Al2GaP3 (Imm2) / r2SCAN+rVV10 / volume: 20.3 Å³/atom